Simulation summary

According to GFN1-xTB (tight binding), an arsenic atom occupying a sulfur lattice site (site 1 of 6) in trigonal MoWNbS6 (P3m1) (sublattice concentration 1/24) (remark: doubtful: it relaxed to a cell whose proportions differ from the given one's by over 8%) has a density of states within about 0.4 eV of the Fermi energy of 0.408 states/eV per atom. According to HLE17, the (010) face of monoclinic CaRb2Br4 (C2/m) (10.8-Å-thick slab) has a conduction band minimum below the vacuum level of 2.72 eV. At the r²SCAN level, the (010) surface of Ca5MnP4 (Cm) (8.1 Å film) (remark: not the ground state) shows an ionization potential (IP) of 3.28 eV. At the LDA level, an antimony atom occupying a tellurium lattice site (site 4 of 4) in monoclinic Cd4MgSeTe4 (Cm) (Sb doping level: 25%) shows a calculated electronic gap between occupied and empty levels of 0.000 eV. According to PBEsol, rhombohedral Sn4NiCo (R-3m) (remark: without LO-TO splitting) has a highest-frequency Γ mode without LO–TO splitting of 202 1/cm. According to HSE06, the (11-20) face of trigonal Sn2PbS3 (P-3m1) (8.2-Å-thick slab) has a calculated min. direct gap of 1.536 eV. According to PET-OMAD-S (machine-learned potential), a silicon atom occupying a boron lattice site (site 2 of 2) in orthorhombic mercury tetraborate (Pmn2_1) (sublattice concentration 1/16) has an energy of substitution of -0.26 eV. At the PET-OMAD-S (machine-learned potential) level, CsPbTlCl6 (P312) shows an elastic stiffness constant C44 of 4.55 GPa, a ν (Hill average) of 0.381, a polycrystalline longitudinal sound velocity of 1.965 km/s, a transverse elastic wave velocity in the polycrystal of 0.861 km/s and a θD from the mean sound velocity of 86.98 K.